Compound  Case  Theory  Remark  Bond length Ti-H [Å]  Shortest bond length Ti-Si [Å]  Longest bond length Ti-Si [Å]  Bond length Ti-Si (to the adsorbate) [Å]
pristine (001) facet of C54-type TiSi2  surface Ti atom (bonded to H and 8 Si, and to Si of the adsorbate; level with the adsorbate-free surface's top heavy atom) beside reacted SiH2I2 (split into SiH2 (on Si and Ti) and 2 × I (on Ti)), 0.64 nm⁻² coverage  r2SCAN+rVV10  the thin slab distorts; the surface is metastable, as it has a lower form; other products may be lower  1.94  2.57  2.88  2.66